Simulation summary

reaction of adsorbed Al(N(CH3)2)3 with adsorbed RuCl4 to give adsorbed Al(N(CH3)2)3Cl and RuCl3 on the Al/Ru-terminated (110) surface of RuAl by rev-vdW-DF2 (remark: this method puts whole depositions too far uphill) → energy change of the surface reaction, each species adsorbed on its own 0.63 eV